{"formula": "TiZr2N3", "sg": "P-3m1", "xc": "PBEsol", "formation energy [eV atom⁻¹]": -1.92}